We ran HSE06+D3(BJ) on Se incorporated on the S sublattice (site 3 of 3) in platinum sesquisulfide (Pt₂S₃) (C2/m, #12) (1 out of 18) and found that its substitution energy is 0.13 eV.
When HoTl₃ (Pm3̄m, #221) is calculated with DFT-PBEsol, the magnetic moment is 0.91 μB/atom.